{"compound": "the first transition state in the aqueous cleavage of the Ge-O bond of Ge(OH)3-OSiH3 (a cluster model of SiGe's oxide) by HF2⁻", "system": "4 further explicit waters, etchant at 1 mol/L, associative path; at this point: Ge-F forms", "method": "B3LYP-D4/C-PCM", "length of the Ge–O bond to the leaving group [Å]": 1.788, "imaginary frequency magnitude [1/cm]": 104, "Ge-F distance (forming bond) [Å]": 2.423, "attack angle relative to the bond to the leaving group [degrees]": 171}
{"compound": "first saddle point along the reaction coordinate for Ge–O cleavage by HF₂⁻ in water (GeO₂ modeled as a Ge(OGeH₃)₂(OH)-OGeH₃ cluster)", "system": "3 further explicit waters, etchant at 1 mol/L, associative path; at this point: Ge-F forms", "method": "B3LYP-D4/C-PCM", "length of the Ge–O bond to the leaving group [Å]": 1.761, "imaginary frequency magnitude [1/cm]": 84, "Ge-F distance (forming bond) [Å]": 2.484, "attack angle relative to the bond to the leaving group [degrees]": 81}
{"compound": "TS1 for Ge–O cleavage by H₃PO₄ in the GeO₂ cluster model Ge(OGeH₃)(OH)₂-OGeH₃ in aqueous solution", "system": "3 further explicit waters, etchant at 1 mol/L, associative path; at this point: Ge-O forms and H transfer", "method": "B3LYP-D4/C-PCM", "length of the Ge–O bond to the leaving group [Å]": 1.785, "imaginary frequency magnitude [1/cm]": 699, "Ge-O distance (forming bond) [Å]": 2.044, "attack angle relative to the bond to the leaving group [degrees]": 86}
{"compound": "intermediate species in Ge–O bond rupture via H₃PO₄ attack on Ge(OH)₃-OGe(OH)₃ (a molecular model of GeO₂) in aqueous medium", "system": "no further explicit waters, etchant at 1 mol/L, associative path; at this point: adduct", "method": "B3LYP-D4/C-PCM", "length of the Ge–O bond to the leaving group [Å]": 2.114}